First-principles data

Calculations on Ti5Si3 on ZnTe(001) with r2SCAN with HSE06 band edges (remark: this method failed a lab check: a barrier's change between two contacts on one III–V crystal; this method failed a lab check: a barrier's change between two nitrides or other such compounds on Si or Ge) yield an n-type Schottky barrier of 1.32 eV and a p-type Schottky barrier of 0.640 eV.

Calculations on the Ni2Si–Si (110) interface with r2SCAN with HSE06 band edges yield an n-type Schottky barrier of 0.440 eV and a p-type Schottky barrier of 0.679 eV. When Ni2Si on Si is measured, the Schottky barrier for electrons is 0.75 eV (n-type, highest reported value).

With r2SCAN with HSE06 band edges, we obtain for the Zr5Si3–InGaAs2 (110) interface (remark: this method failed a lab check: a barrier's change between two contacts on one III–V crystal; this method failed a lab check: a barrier's change between two nitrides or other such compounds on Si or Ge) an n-type Schottky barrier of -0.383 eV and a p-type Schottky barrier of 0.902 eV.

With r2SCAN+rVV10 with HSE06 band edges, we obtain for Pd(111) on WO3(−101) (monoclinic tungsten trioxide structure) an n-type Schottky barrier of 0.100 eV.

Calculations on a P6_3/mmc Nb2GaC (0001)/F-43m InSb (111)A stack with r2SCAN+rVV10 with HSE06 band edges (remark: this method failed a lab check: a barrier's change between two metals on one substrate) yield an n-type Schottky barrier of 0.0264 eV and a p-type Schottky barrier of 0.0623 eV.

Calculations on Pm-3m CoAl(110) on P4/nmm SmSF(001) with r2SCAN+rVV10 with HSE06 band edges (remark: this method failed a lab check: a barrier's change between two metals on one substrate; 4f levels left out) yield an n-type Schottky barrier of 0.0293 eV and a p-type Schottky barrier of 2.01 eV.

Calculations on a Pm-3m MgAu (110)/P4/nmm SmSF (001) stack with r2SCAN+rVV10 with HSE06 band edges (remark: this method failed a lab check: a barrier's change between two metals on one substrate; 4f levels left out) yield an n-type Schottky barrier of -0.261 eV and a p-type Schottky barrier of 2.30 eV.

Calculations on a Pm-3m SrMg (111)/R-3m RbSmO2 (0001) stack with r2SCAN+rVV10 with HSE06 band edges (remark: this method failed a lab check: a barrier's change between two metals on one substrate; 4f levels left out) yield an n-type Schottky barrier of 4.15 eV and a p-type Schottky barrier of 0.730 eV.